DFT results

formula; system; method; remark; result
DB_Si (Ge2O back-bond configuration) near the Si0.75Ge0.25(001)/SiO2/HfO2 interface (Si0.75Ge0.25 at the in-plane lattice constant of Si); 0.4 Å into the Si0.75Ge0.25 from interface 4, the lower (001) face of Si0.75Ge0.25 against SiO2, total charge 0, reaction: among the atoms of Si-Cl + H2O, a step that breaks Si-Cl and forms Si-O, Hf-Cl and Cl-H; r²SCAN; "one path at one site in one model; a more direct path may be much lower; the reactants have a lower arrangement; not checked against measurements"; barrier for the forward reaction 0.33 eV
low-density amorphous InGaZnO4 (5.24 g/cm³); O atom (bonded to 2 In and 1 Ga at 1.79 to 2.12 Å), defect-free, melt-quenched sample 3; HSE06 on r2SCAN geometries; "such values missed their lab check; a learned potential made the glass"; ¹⁷O quadrupole coupling constant (C_Q) 5.35 MHz
gas-phase protolysis Ni(CH2CHCH2)Cp + N2H4 → Ni(NH2NH)Cp + CH3CHCH2; -; ωB97X-D3(BJ); -; "bond length r(Ni–C) (reactant 1, reacting bond) 1.94 angstrom; BO_Mayer(Ni–C) of the reacting bond in reactant 1 1.96; q(Ni) (Hirshfeld, reactant 1) 0.10 e; R_H–N (reacting bond in reactant 2) 1.02 angstrom; Mayer bond order of the reacting H-N bond in the second reactant 0.99"
clean Ru(0001); "O atom (bonded to 3 Ru of the surface; one of 3 alike) of reacted O3 (split into 3 × O (on Ru)), coverage 0.99 × 10¹⁴ cm⁻²"; RPBE ΔSCF on r2SCAN+rVV10 geometries; "not checked against measurements; other products may be lower"; O 1s core-electron binding energy shift (ΔCEBE) from O-bound O in O3 vapor, vacuum-referenced by adding the adsorbate-free surface's work function -6.44 eV
the aqueous reaction HF + Si(OH)(NH2)2(NHSiH3) → SiH3(NH2) + SiF(OH)(NH2)2; undissociated molecules at 1 mol/L in pure water, no explicit solvent; DLPNO-CCSD(T)/CBS//B3LYP-D4 plus ωB97M-V/SMD solvation; "checked against only a few measurements; the continuum hydrates HF too weakly"; Gibbs free energy of reaction at 25 °C -80.7 kJ/mol
the reaction MoO(acac)2(OH)* → MoO2(acac)2* + H* on Mo(321); acac: acetylacetonate; harmonic transition-state theory on r2SCAN+rVV10//rev-vdW-DF2; the same calculation in rev-vdW-DF2 missed its lab check on barriers; "lg(k_fwd/s⁻¹) at 200 °C 4.4; lg(k_fwd/s⁻¹) at 300 °C 6.0; lg(k_fwd/s⁻¹) at 400 °C 7.1"
isolated neutral Mn–Cd atom pair; lowest-energy state found, μ > 0 for Cd(δ+) polarity; scalar-relativistic r2SCAN; -; "dipole moment with the atoms 0.3 Å apart 1.41 D; dipole moment with the atoms 0.35 Å apart 2.03 D; dipole moment with the atoms 0.4 Å apart 1.90 D; dipole moment with the atoms 0.45 Å apart 1.85 D; dipole moment with the atoms 0.5 Å apart 0.88 D; dipole moment with the atoms 0.6 Å apart 0.21 D"
adjacent O_B + H_ads pair in freestanding 1L h-BN; -; rev-vdW-DF2; -; lowest-energy charge state for a mid-gap Fermi level 0.00 e